Computed values

r2SCAN predicts that a neutral Ge vacancy defect (site 14 of 15) in monoclinic ordered Ge0.9375Si0.0625 in Pm, No. 6 (Ge-rich case, periodic cell with 32 atoms) (remark: doubtful: it includes the strain energy of another functional's geometry) has a formation energy of 2.8 eV. PBEsol predicts that monoclinic ordered Sc0.75Ga0.25N in C2/m, No. 12 (remark: doubtful: it relaxed to a cell whose proportions differ from the given one's by over 8%) has a me* of 0.31 m_0. HSE06@PBE predicts that a neutral P antisite on the Al site (next to 3 As and 1 P) in rhombohedral ordered AlP0.5As0.5 in R3m, No. 160 (supercell size: 28 atoms) has a theoretical maximum bandgap in the neighbourhood of the Fermi energy of 1.442 eV and a theoretical energy of the lowest unoccupied state relative to the highest occupied state of 0.424 eV. r2SCAN gives a (110)-oriented surface of tetragonal IrCoCdSi in P4mm, No. 99 (d_slab = 6.0 Å) (remark: doubtful: it includes the strain energy of another functional's geometry) a γ_surf of 1.7 J m⁻². PBE+D3(BJ) gives substitutional P in trigonal Te in P3121, No. 152 (x_P = 11.1%) a c-axis lattice parameter of 5.719 Å, a mean dopant–neighbour distance over the 2 closest atoms of 2.608 Å and a relative change in volume per atom of -6.686 %. PET-OMat-S (machine-learned potential) gives the (11-20) surface of InGaAsSb in R3m (8.5 Å film) a γ_surf of 0.3 J m⁻². PBE predicts that a neutral Nb vacancy defect in orthorhombic HfTi2NbN4 in Pmm2, No. 25 (supercell size: 32 atoms) has a mean outward relaxation of the nearest neighbours around the defect of 0.016 Å and a max. displacement of host atoms of 0.100 Å. PBE+D3(BJ) predicts that a neutral S interstitial in SrMg2CS in P3m1 (30-atom cell, from the pure elements) (remark: doubtful: it includes the strain energy of another functional's geometry) has a formation energy of -0.4 eV. PBEsol gives the (100) surface of Fe3Ni2 in C2/m (11.6 Å film) (remark: doubtful: it includes the strain energy of another functional's geometry) a γ_surf of 2.8 J m⁻². PBE+D3 gives a (11-20)-oriented surface of rhombohedral Mg2AsI in R3m, No. 160 (d_slab = 8.9 Å) an electron affinity χ of 3.8 eV. PBEsol gives cubic ordered SrTe0.25Se0.75 in Pm-3m, No. 221 a directionally averaged hole effective mass (harmonic mean) of 0.365 m_0, a Voigt–Reuss–Hill shear modulus of 26.78 GPa, a modulus of elasticity (Hill average) of 66.32 GPa, a maximum phonon frequency at Γ (simulation cell) of 168.7 cm^-1, a SrTe–SrSe mixing energy (Fm-3m endmembers as reference) of 32.02 meV atom⁻¹ and a polycrystalline Poisson's ratio ν (Hill average) of 0.238. revPBE+D3(BJ) predicts that orthorhombic NaLiH4N2 in Fdd2, No. 43 (remark: doubtful: the cell and its end members may not have kept one structure) has a NaH2N–LiH2N mixing energy (Fddd endmembers as reference) of 11.71 meV atom⁻¹. r2SCAN+rVV10 gives a Sb substitutional on Te (site 2 of 4) in trigonal GeBi4Te7 in P-3m1, No. 164 (1/21 substitution) (remark: doubtful: it includes the strain energy of another functional's geometry) a ΔE_sub of 1.3 eV. EAM (force field) gives orthorhombic CoNiAl2 in Cmcm, No. 63 (remark: without LO-TO splitting) an ω_max(Γ) of 394 cm^-1. PBE+D3(BJ) predicts that a neutral Se vacancy defect (site 1 of 2) in trigonal Mo2SSe2Te in P3m1, No. 156 (supercell size: 24 atoms) has a mean outward relaxation of the nearest neighbours around the defect of -0.040 Å and a max. displacement of host atoms of 0.053 Å. LDA predicts that monoclinic Mg3Al2Si3N8 in Pm, No. 6 has a V/N of 10 Å³ per atom.